Calculated properties

With PBEsol ΔSCF on r2SCAN+rVV10 geometries, we obtain for a surface Co atom (bonded to 9 Co, and to F of the adsorbate; 0.1 Å above the adsorbate-free surface's top heavy atom; one of 3 alike) beside intact adsorbed MoF6 on bare Co(0001) surface (adsorption density 1.19 nm⁻²) (remark: its lab check passed, but had no case like this; at best metastable, as a reacted form is lower; about the mean of a spin-split line) a Co 2p3/2 BE shift from the substrate signal of -0.17 eV.

With RPBE ΔSCF on r2SCAN+rVV10 geometries, we obtain for a surface Co atom (bonded to 7 Si, and to Ta of the adsorbate; 0.3 Å below the adsorbate-free surface's top heavy atom) beside intact adsorbed TaCl5 on clean Si-Co-Si trilayer-terminated CoSi2(111) (adsorption density 0.91 nm⁻²) (remark: its lab check passed, but had no case like this; at best metastable, as a reacted form is lower) a Co 2p3/2 BE shift from the substrate signal of 0.17 eV.